Simulation summary

N in place of O in a stack of (010) monoclinic HfO2 between (110) Mo electrodes, 1.4 Å from the terminating plane of the electrode at interface 1, local bonding 2 Hf + 2 Mo, density per area 9.4×10¹³ cm⁻² | GGA-PBEsol (remark: one site in one model; not checked against measurements) | formation energy with the electron reservoir at the electrode Fermi level and N2 and O2 molecules as the atomic reservoirs: 1.89 eV
amorphous InGaZnO4 with a low mass density of 5.24 g cm⁻³, O atom (bonded to 2 In and 1 Ga; 3.77 Å from the defect) at an O vacancy (charge +2; the missing O was bonded to 1 Ga and 2 Zn; nearest metals Zn at 1.9 Å, Zn at 2.0 Å, Ga at 2.2 Å, Zn at 3.3 Å and Ga at 3.5 Å) | HSE06 on r²SCAN geometries (remark: such values missed their lab check; a learned potential made the glass; the sign means little, as η is near 1) | ¹⁷O quadrupole coupling constant (C_Q): -3.81 MHz
Y_Hf–V_O complex at the 180° (010) domain wall in orthorhombic Pca2_1 HfO2, tetragonal order retained and polar layers in registry across the DW, defect charge +1, sites (0, 0, 0) and (0.25, -0.25, 0.25) of the nonpolar reference cell, O site coordination 3, 1 pair/53 Å² of DW, DW propagation by intra-tetrahedral O displacement | HSE06 on r²SCAN+rVV10 geometries (remark: not checked against measurements; the wall slides freely from some places; uncorrected for its images' field, which can attract the wall) | E_a for domain-wall motion past the defect (overall, easy direction): 0.695 eV | highest overall energy barrier for domain-wall motion past the defect in the harder direction: 0.812 eV
Ru–ring bond cleavage in Ru(cyclo[C(CHCH3)CHCHCHCHCH])(CH2CHCHCH2)* on Ru(10-11) to give adsorbed Ru(CH2CHCHCH2) and adsorbed cyclo[C(CHCH3)CHCHCHCHCH] | harmonic transition-state theory on optB88-vdW//rev-vdW-DF2 (remark: the same calculation in rev-vdW-DF2 missed its lab check on barriers; no saddle, and the path may rise further) | log10 of the reverse reaction rate per site in s⁻¹ at unit coverages and 300 °C: 7.8